{"formula": "vacuum-separated Hf0.5Zr0.5O2 (100) slab containing 6 cation layers and constructed from the monoclinic structure (space group P21/c)", "case": "alternating Hf and Zr planes, 2 O replaced by NH per 27 Å² cell on each surface", "xc": "r2SCAN+rVV10", "remark": "not checked against measurements; sensitive to the arrangement of H; the k-mesh can miss a band edge", "electron affinity (from the bulk band edge, mean of both faces) [eV]": 1.88}
{"formula": "reaction Mo(PhEt)* → Mo* + PhEt* on Mo(110) precovered with 8.0 O per nm²", "case": "1.12 nm² cell, PhEt: ethylbenzene", "xc": "r2SCAN+rVV10//rev-vdW-DF2", "remark": "the same calculation in rev-vdW-DF2 missed its lab check on clean surfaces' barriers; only an estimate, as no saddle converged", "activation barrier from the adsorbed reactant [eV]": 2.20}
{"formula": "gas-phase reaction Hf(OtBu)4 + HF → HfF(OtBu)3 + tBuOH", "xc": "transition-state theory on ωB97M(2)//PBE0-D3(BJ)", "remark": "not checked against measurements; the saddle lies below the separated products; the reactants first form a complex; the barrier from the reactants' complex may be much higher", "log10 of the rate per molecule in s⁻¹ under 100 Pa of the co-reactant (200 °C)": 5.4, "log10 of the rate per molecule in s⁻¹ under 100 Pa of the co-reactant (300 °C)": 4.6, "log10 of the rate per molecule in s⁻¹ under 100 Pa of the co-reactant (400 °C)": 4.0}
{"formula": "α-cristobalite SiO2(101) surface with 4.9 single silanol groups per nm²", "case": "C atom (in C3H8ClOSi; bonded to 3 H and C) of the adsorbed product of the step O-Si(nPr)Cl2* + H2O → O-Si(nPr)Cl(OH)* + HCl (earlier: Si(nPr)Cl3 binds at O-H and loses Cl as HCl), adsorbed at an areal density of 0.61/nm²", "xc": "r2SCAN on r2SCAN+rVV10 geometries", "remark": "the product may have lower forms", "Bader charge of C (ground state) [e]": 0.05, "Bader charge of C (with the core hole, counting its charge) [e]": -1.10, "adsorbate's gain of Bader electrons with the core hole (which overstates the charge transfer)": 0.05}
{"formula": "amorphous InGaZnO4 (cooled at 270 K/ps)", "case": "In atom (with a share of the trapped electrons; neighbours O at 2.02, 2.09 and 2.29 Å; nearest metal Zn at 2.68 Å; 1.43 Å from the defect) at an O vacancy (charge 0; the missing O was bonded to 1 In and 3 Zn; nearest metals In at 1.4 Å, Zn at 1.7 Å, Zn at 2.1 Å, Zn at 2.4 Å and Ga at 3.7 Å)", "xc": "r2SCAN meta-GGA", "remark": "a learned potential made the glass", "gain of s electrons in the atom's sphere (relative to the same atom without the defect)": 0.15}
{"formula": "interface between Si4O5N2 and Si(001)", "case": "Si dangling bond (backed by three Si, a centre of the Pb family) near the interface, 0.9 Å into the Si from interface 1, total charge 0, reaction: Si• + HF → Si-F + H", "xc": "LC-ωPBE", "remark": "one path at one site in one model; the released atom ends up bonded, not free; an end point may not be fully relaxed; the path dips below its start; not checked against measurements", "reaction energy (final less initial state) [eV]": -0.51}
{"formula": "gas-phase reaction ZrCl3I → ZrCl3 + I", "xc": "r2SCAN-D4//PBE0-D3(BJ)", "remark": "not checked against measurements", "bond dissociation enthalpy at 298 K [kJ/mol]": 330.1}
{"formula": "beta-Si3N4", "case": "interstitial Sn atom, ground-state configuration along the migration path", "xc": "HSE06 hybrid DFT", "remark": "not checked against measurements", "relaxation volume (charge 0) [Å³]": 7.5}
{"formula": "CH2 on Al-terminated theta-phase CuAl2(001) with a preadsorbed CH3 density of 8.2 × 10¹⁴ cm⁻²", "case": "lateral cell area: 1.46 nm²", "xc": "rev-vdW-DF2", "remark": "the surface itself rearranges; the layer rearranges into a higher form than its reference, and a lower one may exist", "shortest bond from adsorbate C to surface Al [Å]": 1.98, "longest C-H bond length within the adsorbate [Å]": 1.10}
{"formula": "HfF4(100)", "case": "reaction Hf* + F* + SiI4(g) → HfI* + SiFI3(g) at a top Hf atom (originally bonded to 6 F), A = 1.52 nm² per surface cell", "xc": "rev-vdW-DF2//r2SCAN+rVV10", "remark": "not checked against measurements", "reaction energy of the ligand's uptake [eV]": -0.08}
{"formula": "La3TlC", "sg": "Pm-3m", "case": "r2SCAN structure", "xc": "r2SCAN + Boltzmann transport with a constant mean free path", "remark": "not checked against measurements", "transverse orbital magnetoresistance Δρ/ρ (averaged over three axes, with field times mean free path at 100 T nm) [%]": 5.4, "transverse orbital magnetoresistance Δρ/ρ (averaged over three axes, with field times mean free path at 1000 T nm) [%]": 110, "longitudinal orbital magnetoresistance Δρ/ρ (averaged over three axes, with field times mean free path at 100 T nm) [%]": 2.7, "longitudinal orbital magnetoresistance Δρ/ρ (averaged over three axes, with field times mean free path at 1000 T nm) [%]": 23}
{"formula": "2×1-reconstructed Si(100) with both atoms of each dimer terminated by one H apiece", "case": "reaction Si-H* + TiBr4 → Si-Br* + TiHBr3, cell footprint 1.18 nm², gas pressure set to 10 Pa", "xc": "transition-state theory on r2SCAN+rVV10", "remark": "this method missed its lab check on sticking probabilities", "Arrhenius activation energy of the reaction from the adsorbed state (250 °C) [eV]": 1.02, "log10 of the prefactor of the reaction from the adsorbed state in s⁻¹ (250 °C)": 12.1, "log10 of the rate constant of the reaction from the adsorbed state in s⁻¹ (250 °C)": 2.2, "log10 of the reverse rate constant in s⁻¹ (250 °C)": 11.1, "log10 of the reaction probability per collision (250 °C)": -11.8}
{"formula": "hexagonal La2O3", "sg": "P-3m1, trigonal", "case": "interstitial H atom, total magnetic moment 1 μB for q = 0 and 0 μB for q = -1, metastable configuration at q = 0", "xc": "HSE06 hybrid DFT", "remark": "one charge is never the lowest (negative U); such barriers missed their lab check, and real ones can be far lower", "classical capture barrier from the configuration-coordinate curves (electron capture at charge 0) [eV]": 0.94, "Marcus capture barrier (electron capture at charge 0) [eV]": 1.11}
{"formula": "Pca2₁ HfO2 with 6.25% Y on cation sites, compensated by vacancies on 1.56% of O sites", "case": "(001) film, εxx = εyy = +3%, single SQS cell (Hf30Y2O63)", "xc": "r2SCAN+rVV10", "mean Born effective charge of Y [e]": 3.93, "mean Born effective charge of Hf [e]": 5.16, "mean Born effective charge of O [e]": -2.58}
{"formula": "4H-SiC", "sg": "P63mc", "case": "interstitial W, net spin 1 μB at charge +1 and 0 μB at charge 0", "xc": "DD-r2SCAN", "mass-weighted displacement ΔQ between the charge states (+1/0) [amu^½ Å]": 1.40, "largest displacement of an atom between the charge states (+1/0) [Å]": 0.10}
{"formula": "gas-phase dissociative ionization e⁻ + Al(MeCp)Me → AlMe⁺ + MeCp + 2 e⁻", "xc": "ωB97M-V//ωB97X-D3(BJ)", "remark": "not checked against measurements", "thermochemical threshold energy at 0 K [eV]": 9.58}